Simulation summary

Within HSE06 hybrid DFT, monoclinic Rb4KTlCd2Ga2Se8 in P2_1 is found to have a calculated least direct gap of 3.12 eV, a density of 4.21 g/cm³ and an energy above competing phases of 11 meV/atom.
trigonal MgZnNiO3 in P3m1 was studied in HSE06 hybrid DFT, where its calculated least direct gap equals 4.05 eV.
Within HSE06+D3, zinc-blende copper hydride is found to have a calculated least direct gap of 3.31 eV, a density of 7.05 g/cm³ and an energy above competing phases of 90 meV/atom. When CuH (wurtzite, P63mc) is measured, the density is 6.39 g/cm³.
hexagonal Mg3TeSe2 in P6_3/mmc was studied in HSE06 hybrid DFT, where its calculated least direct gap equals 2.18 eV.
Within HSE06 hybrid DFT, BeThO3 in Pm-3m is found to have a calculated least direct gap of 4.04 eV, a calculated band gap with spin-orbit coupling of 3.87 eV, a density of 10.08 g/cm³ and an energy above competing phases of 406 meV/atom.
Within HSE06 hybrid DFT, cubic Ba3V2S8 in I-43d is found to have a calculated least direct gap of 2.55 eV.
Within HSE06 hybrid DFT, monoclinic Bi3NbO7 in P2_1 is found to have a calculated least direct gap of 3.69 eV, a calculated band gap with spin-orbit coupling of 3.14 eV, a density of 8.33 g/cm³ and an energy above competing phases of 8 meV/atom.
scheelite zirconium germanate was studied in HSE06 hybrid DFT, where its calculated least direct gap equals 5.98 eV, its density equals 6.07 g/cm³ and its energy above competing phases equals -15 meV/atom.